crystal  system  functional  remark  harmonic ΔG_ads at 200 °C, 10 Pa [eV]  harmonic ΔG_ads at 300 °C, 10 Pa [eV]  harmonic ΔG_ads at 400 °C, 10 Pa [eV]
cyclo[CH(CH₂CH₃)CH₂CH₂CH₂CH₂] adsorbate on the Al-terminated (100) surface of NiAl  -  r2SCAN+rVV10//rev-vdW-DF2  the same calculation in rev-vdW-DF2 missed its lab check on binding energies  0.67  0.92  1.17
AlH2(hfac) adsorbed on Al/Cu-terminated η2-CuAl(001) (axes b < c < a)  hfac: hexafluoroacetylacetonate  r2SCAN+rVV10//rev-vdW-DF2  the same calculation in rev-vdW-DF2 missed its lab check on binding energies  -2.18  -1.86  -1.55
H₂O on Rh(100)  -  RPBE//rev-vdW-DF2  the same calculation in rev-vdW-DF2 missed its lab check on binding energies  0.91  1.11  1.31
Al(CH₃)₂Br at Al-terminated ZrAl₃(110) (D0₂₃ phase)  -  rev-vdW-DF2  this method missed its lab check on binding energies; some starts fell apart, so it may be short-lived  -0.15  0.13  0.41
CH₂NCCH on the Al/Cu-terminated (101) facet of the θ phase of CuAl₂  -  r2SCAN+rVV10//rev-vdW-DF2  the same calculation in rev-vdW-DF2 missed its lab check on binding energies  -1.56  -1.27  -0.98
AlCpI2 adsorbed on Al-terminated Ni2Al3(10-11)  -  r2SCAN+rVV10//rev-vdW-DF2  the same calculation in rev-vdW-DF2 missed its lab check on binding energies; an adsorbate's ring lies on the surface, and has nearly left its metal; some starts fell apart, so it may be short-lived  -1.33  -1.02  -0.71
Al(C₂H₅)₂(2,4-pentanedionate) on RuAl(110) with Al/Ru termination  acac: acetylacetonate  r2SCAN+rVV10//rev-vdW-DF2  the same calculation in rev-vdW-DF2 missed its lab check on binding energies; the slab's lower magnetic state isn't used  -1.19  -0.84  -0.50
SiF₂(CH₃)₂ on Pt(111)  -  r2SCAN+rVV10//rev-vdW-DF2  the same calculation in rev-vdW-DF2 missed its lab check on binding energies  0.60  0.83  1.05